At the r²SCAN level, K2TiF6 (P-3m1) shows a heat capacity per unit mass at constant volume and 298 K of 0.800 J/(g K). At the r²SCAN level, Al3MgLiH12 (No. 14) shows a heat capacity per unit mass at constant volume and 298 K of 1.70 J/(g K). According to r²SCAN, chalcopyrite MgSiN2 has a heat capacity per unit mass at constant volume and 298 K of 0.748 J/(g K). At the r2SCAN+U level, NiBiB3O7 (No. 39) shows a heat capacity per unit mass at constant volume and 298 K of 0.419 J/(g K).